Simulation summary

## WMoAgAl9 (space group P312)
GGA-PBEsol results
remark: doubtful
resistivity from phonons at 300 K (in the basal plane): 180.2 μΩ cm
resistivity from phonons at 300 K (along c): 167.8 μΩ cm
electron-phonon coupling constant λ: 2.260
electrons' mean free path at 300 K: 2.991 nm

## hexagonal V4ZnC2P (space group #187), fixed V4AlC2P cell
GGA-PBEsol results
resistivity from phonons at 300 K (in the basal plane): 29.98 μΩ cm
resistivity from phonons at 300 K (along c): 34.53 μΩ cm
electron-phonon coupling constant λ: 0.212
electrons' mean free path at 300 K: 7.176 nm